Computed values

reaction Ir(EtCp)(cod)* → Ir(cod)* + (EtCp)* on Ir(111) precovered with 5.6 CO per nm², 1.61 nm² cell, cod: 1,5-cyclooctadiene
functional: rev-vdW-DF2
remark: the barrier may be too high, as the path starts above the reactants' lowest state; DFT didn't follow the whole path
Ir-C distance in the transition state (breaking bond): 2.39 Å
magnitude of the transition state's imaginary frequency (rigid slab): 93 cm-1
net Bader charge on the adsorbate in the transition state: 0.51 e
zero-point correction to the forward barrier: -0.07 eV